Calculated properties

(101) Ir3Y5 surface (P4/ncc, #130); DFT-r2SCAN; surface energy: 1.28 J/m2